Task: estimate the DFT-PBEsol result for TaPt (space group Pmma).
Answer: formation energy -0.65 eV atom⁻¹

Q: What does DFT-r2SCAN give for CaRu2Zn2B (space group P4/mmm)?
A: The formation energy is -0.27 eV atom⁻¹.

Task: estimate the vdW-DF-C09 result for Ag₂PbSe₂ (space group P-3m1).
Answer: formation energy -0.20 eV atom⁻¹

Q: What does r²SCAN+D3(BJ)-ATM give for Ag₃Sc₂ (space group I4/mmm)?
A: The formation energy is -0.27 eV atom⁻¹.